{"compound": "NbV2", "space_group": "Fd-3m, cubic", "method": "mBEEF", "calculated band gap [eV]": 0.00}
{"compound": "BaCdAl", "space_group": "I4/mmm, tetragonal", "system": "lattice parameters set to BaMgAl values", "method": "r²SCAN", "calculated band gap [eV]": 0.00}
{"compound": "Li2InGaTe4", "space_group": "I-4, tetragonal", "method": "r²SCAN", "calculated band gap [eV]": 2.05}
{"compound": "Ti2PtLiIn2", "space_group": "P-6m2, hexagonal", "system": "lattice parameters set to Ti2PtPdIn2 values", "method": "r²SCAN", "calculated band gap [eV]": 0.00}